DFT results

Co3PtN in Pm-3m | MACE-MPA-0 (machine-learned potential) (remark: without LO-TO splitting) | highest phonon wavenumber at q = 0 (without LO–TO splitting) 414 cm^-1
MgCuF4 in P21/c | MVS | net magnetization 0.17 Bohr magnetons per atom